Simulation summary

Na₄SrAs₂ (R-3m, rhombohedral)
functional: HSE06
calculated VBM–CBM gap: 1.13 eV